DFT results

With RPBE//r²SCAN+rVV10, we obtain for the reaction CH3* + H* → CH4(g) (recombinative desorption) at two top atoms that surface each other across a trough (Si-CH3 and Si-H) on H-terminated Si(110) except at the reaction site (surface supercell of 1.25 nm²) (remark: r2SCAN+rVV10 missed its lab check on barriers) an activation barrier from the start of the path of 2.80 eV and a backward barrier from the adsorbed products of 1.22 eV.
With HSE06-D3(BJ)//r²SCAN+rVV10, we obtain for the etch step (*Ge)2(*SiCl)GeCl + HCl(g) → (*Ge)(*SiCl)GeCl2 + *GeH (HCl breaking the Ge-Ge back bond) on Cl-terminated Si0.5Ge0.5(100)-(2×1) with one Cl per dimer atom (initial d(Ge–Cl) = 2.16 Å, d(Ge–Ge) = 2.44 and 2.45 Å, d(Ge–Si) = 2.47 Å at the reacting Ge, 2.45 Å bond cleaved, 1.22 nm² supercell) (remark: r2SCAN+rVV10 missed its lab check on barriers; a lower path may exist; one random arrangement of the alloy) an activation energy from the adsorbed state of 1.86 eV, a transition-state energy relative to the separated reactants of 1.69 eV, a reverse activation energy of 1.29 eV and a largest energy rise from any state to a later one on the reaction profile (overall barrier) of 1.86 eV.
With ωB97M-V//r²SCAN+rVV10, we obtain for the reaction O-H* + SiMe3(NHSiMe3) → O-SiMe3* + SiMe3(NH2) (SiMe3(NHSiMe3) = hexamethyldisilazane) on amorphous SiO2 with 4.1 OH per nm² (1.45 nm² cell) (remark: r2SCAN+rVV10 missed its lab check on barriers; one patch of a glass that a learned potential made; the reference surface relaxed to a lower form; the slab has a lower form) an activation barrier from the adsorbed state of 0.48 eV, a transition-state energy relative to the separated reactants of -0.60 eV and a largest step barrier relative to a minimum on the path of 0.51 eV.
Calculations on the reaction N-H* + SiMe3(NMe2) → N-SiMe3* + HNMe2 (first ligand exchange) on β-Si3N4(0001) terminated with 6.0 NH2 and 6.0 NH groups per nm² (surface supercell of 1.50 nm²) with ωB97M-V//r²SCAN+rVV10 with a CCSD(T) cluster correction (remark: r2SCAN+rVV10 missed its lab check on barriers) yield an activation energy from the adsorbed state of 1.63 eV, a transition-state energy relative to the separated reactants of 1.09 eV, a backward barrier from the adsorbed products of 1.85 eV and an overall barrier height, largest energy difference between any state and a later, higher one, counting desorption of 1.63 eV.